DFT results

| formula | case | theory | remark | pre-modification mean ICOHP of the Ge-Ge back bonds that survive, at surface Ge that becomes bonded to 1 added O [eV] | mean ICOHP of the intact Ge–Ge back bonds after modification, for surface Ge bonded to 1 added O [eV] |
|---|---|---|---|---|---|
| Cl-terminated Ge(100)-(2×1) (one Cl on each dimer atom) after adsorption of 1.6 O per nm² | 1.28 nm² cell | r2SCAN+rVV10 | a rebuilt layer, which a real surface needn't reach; from a provisional projection | -5.19 | -5.31 |